Tl3Ba2PaS6 (C2/m) | r2SCAN+rVV10 shifted to the HSE06 gap | RI (long-wavelength limit) 2.43 | high-frequency dielectric constant 5.92 | refractive index at a wavelength of 589 nm 2.59 | zero-frequency electronic birefringence Δn(0) 0.065 | refractive-index anisotropy at 589 nm 0.092 | Abbe number (ν_d) 11